DFT results

Within HSE06 ΔSCF on r²SCAN+rVV10 geometries, a C atom (bonded to 3 H and N; one of 4 alike) of intact adsorbed Hf(NEtMe)4 on a-SiO2 (4.1 OH/nm²) (coverage 0.69 per nm²) (remark: not checked against measurements; one small patch, and a learned potential made the glass; the surface is metastable, as it has a lower form; at best metastable, as a reacted form is lower) is found to have a XPS chemical shift of C 1s referenced to C bonded to 3 H and one N in TEMAHf vapor of 0.10 eV.
an adsorbed Ru atom on hcp-Ru(0001) (in a larger cell of 150 sites, ideal cut) was studied in RPBE (remark: the same calculation in r2SCAN missed its lab check), where its activation energy for migration equals 0.63 eV.
SnCl4 adsorbed on hydroxylated α-Al2O3(0001), with 15.3 bridging OH per nm² (coverage 0.73 per nm², intact) was studied in HSE06-D3//r²SCAN+rVV10 (remark: not checked against measurements; a bond of the surface opens), where its E_slab+ads − E_slab − E_ads,free equals -1.28 eV.
The recoil ejection of O from the surface of fluorinated monoclinic HfO2(001), with 7.6 bridging F per nm² (kick along the outward normal to the O atom, which has 3 O-Hf bonds to the surface and lies 1.71 Å below the highest atom, 1.06 nm² cell at 0 K, one trajectory after a recoil of 12.16 eV) was studied in r²SCAN molecular dynamics, where its instantaneous restoring force experienced by O at time 45.47 fs equals 1.37 eV/Å, its instantaneous restoring force experienced by O at time 58.73 fs equals 0.71 eV/Å and its instantaneous restoring force experienced by O at time 74.39 fs equals 0.41 eV/Å.
An O atom (bonded to 1 In, 1 Ga and 1 Zn; 2.70 Å from the defect) at an O vacancy holding one H (charge +1; as H on metal; the missing O was bonded to 1 In, 1 Ga and 1 Zn; nearest metals In at 2.0 Å, Zn at 2.0 Å, Ga at 3.4 Å, In at 3.6 Å and Zn at 4.1 Å) in amorphous InGaZnO4 with a low mass density of 4.75 g cm⁻³ was studied in r²SCAN (remark: not checked against measurements; a learned potential made the glass; without the cell's charged background, about 0.2 eV higher per unit of positive charge; with the core hole its sign may differ), where its O 1s binding energy shift in the initial-state approximation, relative to the O mean in the pristine film equals 0.00 eV and its O 1s BE shift (initial state only, same atom, defective minus pristine) equals 0.23 eV.
Within r²SCAN+rVV10//rev-vdW-DF2, the reaction CF3C(O)O* → CF3* + CO2* on Rh(111) (remark: the same calculation in rev-vdW-DF2 missed its lab check; the slab's lower magnetic state isn't used) is found to have an energy barrier for the surface reaction from the adsorbed initial state of 1.76 eV.
Within rev-vdW-DF2, SiH2I2* → SiH2I* + I* on the Si/Ti-terminated C54-TiSi2(131) surface (lattice parameters a < b < c) (remark: this method missed its lab check; an adsorbate has partly split; it probably has a faster way to split) is found to have an energy barrier for the surface reaction from the adsorbed initial state of 0.08 eV.
the gas-phase ion-pair formation e⁻ + Si(O)Me → SiO⁻ + CH3⁺ + e⁻ was studied in B2GP-PLYP-D3(BJ)//ωB97X-D3(BJ) (remark: not checked against measurements), where its thermodynamic energy threshold E_thr at 0 K equals 10.64 eV.
Within transition-state theory on r²SCAN+rVV10, trimethylamine adsorbed on pristine (100) surface of TiN (1.16 nm² cell, gas at 10 Pa) (remark: not checked against measurements) is found to have a log10 of the equilibrium fractional coverage by the intact molecule at 250 °C, ignoring reactions of -2.8.
Pt_{Si} in beta-Si3N4 (charge -3, spin 1/2, about C1 symmetry, nucleus: N with 3 Si at 1.72 to 1.77 Å, 3.13 Å from the atom with the most spin) was studied in HSE, where its isotropic ¹⁴N hfcc equals 7.29 MHz, its axial part b of the ¹⁴N hyperfine interaction (A∥ = a_iso + 2b) equals 1.58 MHz, its ¹⁴N nuclear quadrupole coupling constant equals -2.27 MHz, its quadrupole asymmetry parameter equals 0.20, its spin density integrated over the atom's Voronoi cell equals 0.038 electrons and its atomic s spin population ρs (PAW sphere) equals 0.003 electrons.
Within RPBE//r²SCAN+rVV10, the etch step (*Si)SiCl3 + Cl(g) → *Si• + SiCl4(g) (Cl• breaking the last Si-Si back bond; once the site has reacted with 2 Cl2; Ge in place of one of the site's Si neighbours) on Si(100)-(2×1):Cl with one Cl on each dimer atom (1.18 nm² cell) (remark: r2SCAN+rVV10 missed its lab check on barriers; a lower path may exist; includes the strain of a crowded layer; semilocal DFT tends to lower or remove radicals' barriers; without the halogen atom's spin-orbit coupling) is found to have a TS energy relative to separated reactants of 0.34 eV.
the C2HF3 + H⁺ + 2e⁻ channel in the electron ionization of gas-phase CH2FCF2 (parent molecule: 1,1,2-trifluoroethyl radical) was studied in ωB97M-V//ωB97X-D3(BJ) (remark: not checked against measurements), where its thermodynamic energy threshold E_thr at 0 K equals 15.25 eV.
interstitial O near the interface of amorphous HfO2 on amorphous In3GaZn2O8 (1.8 Å into the amorphous In3GaZn2O8 from interface 1, bonded to 1 Hf + 1 O at charge +2, bonded to 1 Hf + 2 Zn at charge -2) was studied in r²SCAN (remark: one site in one model; shallow levels aren't counted; its depth differs with its charge), where its stable charge state q at EF = EV (amorphous In3GaZn2O8) equals 0.00 e and its q(EF = E_CBM), a-In3GaZn2O8 equals -2 e.
the bond scission of adsorbed BH2 that gives BH* and H* on iridium (211) was studied in optB88-vdW//rev-vdW-DF2 (remark: the same calculation in rev-vdW-DF2 missed its lab check), where its energy barrier for the surface reaction from the adsorbed initial state equals 0.04 eV.
Within RPBE ΔSCF on r²SCAN+rVV10 geometries, a C atom (in C4F5; bonded to 2 F and C, and to Si of the surface; one of 2 alike) of reacted hexafluorobutadiene (split into C4F5 (on Co and Si) and F (on Si)) on clean CoSi2(111) surface with Si–Co–Si trilayer termination (coverage 0.91 per nm²) (remark: its lab check passed, but had no case like this; other products may be lower) is found to have a binding energy of the C 1s photoemission line (zero at the Fermi level, calibrated using one measured line) of 287.24 eV.
Within CCSD(T)//ωB97X-D3(BJ), the removal of one hydrogen atom from an isolated HNC molecule to leave CN (parent molecule: hydrogen isocyanide) (remark: not checked against measurements) is found to have a bond dissociation energy (BDE) at 0 K of 4.76 eV.
the gas-phase ion-pair formation e⁻ + tBuOH → (CH3)2COH⁺ + CH3⁻ + e⁻ (parent molecule: tert-butanol) was studied in ωB97M-V//ωB97X-D3(BJ) (remark: not checked against measurements), where its thermodynamic energy threshold E_thr at 0 K equals 9.60 eV.
Within ωB97X-D3(BJ), gaseous WCl5(NH2)⁻ (doublet, anion of: amidopentachlorotungsten) is found to have a zero-point vibrational energy (ZPVE) of 0.883 eV.
A Br atom (bonded to Al and 2 Ni of the surface) of reacted HBr (split into Br (on Al and Ni) and H (on Ni)) on bare, unpassivated (110) NiAl (coverage 1.08 per nm²) was studied in PBEsol ΔSCF on r²SCAN+rVV10 geometries (remark: not checked against measurements; other products may be lower), where its Br 3d5/2 core-electron binding energy shift (ΔCEBE) relative to Br bound to H in an isolated HBr molecule once the adsorbate-free substrate's work function is added equals -3.25 eV.
an isolated slab with 6 metal-atom layers built from bulk ferroelectric Pca21 Hf0.5Zr0.5O2 in the (010) orientation (polar axis c, Hf and Zr in alternate planes, 1×2 cell, bare) was studied in LDA on r²SCAN+rVV10 geometries (remark: not checked against measurements; it may have no barrier to the lower form; only metastable), where its surface energy γ (mean of both faces) equals 2.0 J/m^2, its ΔE_tot w.r.t. the bulk P21/c phase equals 602.5 meV per cation and its size of the vacuum-level shift from one face to the other equals 0.00 eV.
Within GGA-PBEsol, F diffusion along the symmetrical [1-10] tilt boundary (Σ = 3, (111) boundary plane) in body-centred cubic Mo (remark: the same calculation in r2SCAN missed its lab check) is found to have a relative energy of substitutional F, referenced to the most stable F state there of 0.30 eV and an interstitial F energy relative to the most stable F site there of 0.00 eV.
the gas-phase DEA pathway from Mo(O2CH)3 to the fragment anion O2CH⁻ and its neutral counterpart Mo(O2CH)2 was studied in PBE0-D3(BJ)//ωB97X-D3(BJ) (remark: not checked against measurements), where its thermodynamic energy threshold E_thr at 0 K equals 0.61 eV.
Within PBEsol on rescaled r²SCAN geometries, an isolated 1.1 nm thick (100) slab of CoSi (P213) (20 atomic layers, both faces Co/Si-terminated and cut 0.87 Å above the next Co/Si layer, 300 K, current along the less conductive in-plane <100> axis) (remark: not checked against measurements; functionals differ widely on its moments) is found to have a G_ball/W (ΔEF = -0.2 eV) of 4.27 G₀/nm, a G_ball/W (ΔEF = -0.1 eV) of 2.94 G₀/nm, a G_ball/W (ΔEF = +0.1 eV) of 4.79 G₀/nm and a G_ball/W (ΔEF = +0.2 eV) of 3.53 G₀/nm.
the SnI + Br⁻ channel of DEA to gaseous SnBrI was studied in B2GP-PLYP-D3(BJ)//ωB97X-D3(BJ) (remark: not checked against measurements), where its thermodynamic energy threshold E_thr at 0 K equals 0.07 eV.